Computed values

| Compound | Symmetry | Functional | Energy of formation [eV/atom] |
|---|---|---|---|
| Cs2TiSe2S | P-1 | r2SCAN+rVV10 | -1.54 |
| Sr2CaPbSe4 | P2/m | r2SCAN+rVV10 | -1.93 |
| VFe2Ru | F-43m | DFT-r2SCAN | -0.14 |
| Lu2Br3 | C2/m | r2SCAN+rVV10 | -1.62 |
| KInBr3 | P-3 | r2SCAN+rVV10 | -1.38 |
| Hf2Ir5GaB2 | P4/mbm | DFT-r2SCAN | -0.83 |
| MnP2O7 | P21/c | r2SCAN+U | -2.23 |
| CuCoSe4 | P2/m | DFT-r2SCAN | -0.23 |
| Sr4CaGe3 | I4/mcm | DFT-r2SCAN | -0.69 |
| LiYb2InGe2 | Pnma | DFT-r2SCAN | -0.70 |
| Mg2PtGe2 | C2/m | DFT-r2SCAN | -0.48 |
| LaMg3Sn2 | C2/m | DFT-r2SCAN | -0.42 |